DFT-r2SCAN run on Hf4NbMoC6 (C2/m) finished: formation enthalpy = -0.89 eV/atom